- Ni2Au (C2/m), (100) surface, 6.5 Å film: DFT-PBE specific surface energy 0.93 J/m2
- CuO (P42/mmc), (101) surface, 10.2 Å film: PBE+D3(BJ) (remark: doubtful: it includes the strain energy of another functional's geometry) specific surface energy 0.98 J/m2